DFT results

According to MACE-MPA-0 (machine-learned potential), LaZr3 (Pmm2) has an atomic volume of 25.4 Å3/atom.
At the DFT-r2SCAN level, stannite-type CuMn2InSe4 (I-42m) (biaxially strained by -1.5% in the (001) plane) (remark: without LO-TO splitting) shows an ω_max(Γ) of 231 cm⁻¹.
At the DFT-PBEsol level, RuO2 (P42/mnm) (+1% uniaxial strain along [100]) shows an electron-phonon resistivity at 300 K of 39.8 μΩ cm. When unstrained RuO2 (rutile, P42/mnm) is measured, the resistivity is 35.2 μΩ cm (300 K).
At the DFT-HSE06 level, indium gallium phosphide (InGa4P5) (R3m) shows a lowest zone-center optical phonon frequency (negative if imaginary) of 51.03 cm⁻¹.
According to MACE-MPA-0 (machine-learned potential), RuCu3Al4 (P4/mmm) (remark: without LO-TO splitting) has an ω_max(Γ) of 347 cm⁻¹.
At the DFT (LDA) level, zirconium cobalt phosphide (ZrCo2P2) (P-3m1) shows a N(E) within ~0.2 eV of EF of 0.815 states/eV per atom.
According to GFN1-xTB (tight binding), intermetallic TaIr7 (Fm-3m) has an atomic volume of 14.7 Å3/atom.
At the DFT-PBEsol level, HfTiCu (P4/nmm) shows a product of resistivity and electron mean free path along the c direction of 21.95 10⁻¹⁶ Ω m², a νH of 0.306, a polycrystalline longitudinal elastic wave velocity vl of 4.659 km s⁻¹, a speed of sound (shear waves, polycrystal) of 2.462 km s⁻¹ and a Debye characteristic temperature from elastic data of 322.4 K.